Calculated properties

GaPO4 in I-4 by SevenNet-0 (machine-learned potential) → formation energy -2.17 eV/atom; vs observed: GaPO4 (trigonal, P3121): formation enthalpy -1413 kJ/mol